r2SCAN gives tetragonal Ta₄Hf₄Si₉As₃SeS₃ (#99) a net magnetization of 0.00 μ_B/atom.
r2SCAN gives monoclinic Al₂Be₂La₄O₁₁ (#5) a shear modulus G of 100 GPa and an elastic modulus of 253 GPa.
r²SCAN+rVV10 gives the orthorhombic Bi₄Rh(110) surface (#70) a surface formation energy of 0.36 J/m^2.
RPA on RPBE's orbitals, for r²SCAN's lowest face gives BaBe3O4 (P-62c) a RPA surface energy of 0.81 J/m^2.
r²SCAN+rVV10 gives HfTi3C4 (Pm-3m) a net magnetization of 0.00 μ_B/atom.
r2SCAN predicts that a Cu interstitial in cubic Zr₂Gd₂O₇ (#227) has a single-atom copper binding energy in the host of -3.70 eV, a relaxation volume of one Cu interstitial of 5.5 Å^3 and a change in total cell magnetisation on addition of one copper atom of 1 Bohr magnetons.
r2SCAN gives monoclinic W₄Gd₂O₁₅ (#14) (remark: the magnetic order is undecided) a maximum local magnetic moment of 6.87 Bohr magnetons, a saturation magnetization of 0.00 T and an E(lowest non-FM order) − E(FM) of 0.0 meV per magnetic atom.
r2SCAN predicts that tetragonal Mg₅Li₂N₄ (#121) has a calculated bandgap energy of 2.63 eV.
r2SCAN gives the tetragonal ZnRh₂CaP(101) surface (#129) an electron work function of 3.29 eV.
r2SCAN gives Sr7GeN6 (Pbcn) a bulk elastic modulus of 67 GPa.
r2SCAN predicts that Y5Se6S2 (P4332) has a bulk elastic modulus of 37 GPa.
r2SCAN gives orthorhombic In₂Ni₃Si₃O₁₂ (#62) a maximum local magnetic moment of 1.68 Bohr magnetons, a saturation magnetization of 0.00 T and an E(lowest non-FM order) − E(FM) of -3 meV per magnetic atom.
r2SCAN predicts that monoclinic Ga₃Ni₈Co (#12) has a calculated bandgap energy of 0.00 eV.
HSE06 gives rhombohedral Ru₄HgNa₃O₁₂ (#146) a density of 5.79 g/cc.
r2SCAN predicts that monoclinic Bi₂Ba₈O₁₁ (#8) has a calculated bandgap energy of 0.36 eV.
r²SCAN+rVV10 predicts that ZnGa3ON3 (P1) has a shear modulus G of 91 GPa and an elastic modulus of 234 GPa.
r2SCAN gives the tetragonal ZnCaBa(001) surface (#129) a r2SCAN molecular adsorption energy of N₂ of -0.89 eV.
r2SCAN gives hexagonal Cu₂Ho₃Si₄ (#189) a mean formation energy of a set of vacancies of 2.07 eV.
In the lab, ScNdO3 (Pnma) shows a static permittivity of 27 (polycrystal, 298 K). r2SCAN predicts that orthorhombic perovskite ScNdO₃ has a total (electronic + ionic) dielectric constant of 23.8.
r2SCAN predicts that cubic Mg₁₅SrO₁₆ (#229) has a shear modulus G of 120 GPa and an elastic modulus of 286 GPa.
r²SCAN+rVV10 predicts that the monoclinic TbPO₄(011) surface (#14) (remark: 4f levels left out) has a semilocal EA of 1.17 eV and a semilocal ionization energy of 7.77 eV.
r2SCAN gives Ga4Hf3O12 (C2/m) a formation energy per atom of -2.85 eV per atom.
r2SCAN predicts that NbNi4IrCuTe2 (I-4m2) has a density of 9.27 g/cc, a formation energy with respect to competing phases of 99 meV per atom, an atomisation energy per atom of 4.70 eV per atom and a D(EF) of 0.45 per eV per atom.
r2SCAN gives tetragonal Ga₁₁InZr₄ (#139) a bulk elastic modulus of 101 GPa.